Computed values

Calculations on C₁₆H₁₁BrO (space group P2₁/c, monoclinic) with HSE06+D3 yield a shortest center-to-vertex distance in the Br coordination polyhedron of 1.926 angstrom and a maximum first-shell bond length around bromine of 1.926 angstrom.

With r2SCAN+D3(BJ), we obtain for GaSeBr7 (space group Pc) a shortest center-to-vertex distance in the Br coordination polyhedron of 2.328 angstrom and a maximum first-shell bond length around bromine of 2.353 angstrom.